amorphous In-Ga-Zn oxide (In:Ga:Zn = 1:3:2), O atom (bonded to 1 In, 1 Ga and 2 Zn; 2.93 Å from the defect) at an O vacancy (charge 0; the missing O was bonded to 1 In and 2 Ga; nearest metals Ga at 1.6 Å, Ga at 1.8 Å, In at 2.5 Å, Ga at 3.0 Å and Zn at 3.2 Å); r2SCAN meta-GGA (remark: such values missed their lab check; a learned potential made the glass; the sign means little, as η is near 1); quadrupole coupling C_Q of ¹⁷O: 2.15 MHz; field-gradient asymmetry η: 0.99